Calculated properties

1. In₃GeO₆ [R3̄]: PBEsol electrical resistivity due to phonon scattering at 300 K along the least resistive direction 18.75 μΩ-cm, maximum-to-minimum directional resistivity ratio 1.08, phonon-limited electrical resistivity at 77 K from the Ziman formula 1.24 μΩ-cm, phonon-limited TCR at 300 K 0.469 % per K, Drude transport lifetime τtr at T = 300 K 21.4 fs, unscreened plasma energy ħω_p calculated with the PBEsol functional 3.45 eV
2. LiCr2Mo3O12 [P-1]: r2SCAN+U volume 13.7 Å3/atom
3. La₄HfN₅ [C2/m]: r2SCAN magnetic moment per atom 0.00 μB/atom
4. In2GeTe [I-42d]: r2SCAN+rVV10 theoretical band-gap energy 0.24 eV
5. SrGa₂Al₂ [I4/mmm]: phonons alone in r2SCAN, at 300 K electron mean free path λ at 300 K (r2SCAN, with any SOC correction) 9.1 nm, intrinsic (phonon-limited) resistivity ρ at 300 K 25.64 μΩ-cm
6. ordered Cs₀.₅Li₀.₅F [C2/c]: r2SCAN+rVV10 shear modulus G 13 GPa, Young modulus 34 GPa
7. Sb₃AsTe₆ [R3m]: r2SCAN+D4 with independent particles and HSE06's gap variation of the optical absorption onset with polarisation 0.02 eV, theoretical maximum solar cell efficiency for a film 500 nm thick 12.2 %, IPA optical dielectric constant 41.08, optical absorption coefficient α at 589 nm 123.07 per μm
8. Co₃Al₂B₂ [Cmmm]: r2SCAN hyperbolic window width ΔE 0.00 eV, CIELAB chroma C*ab 3, lightness L* 71, a* value 0.00, CIE b* 3, lowest principal plasma energy 3.02 eV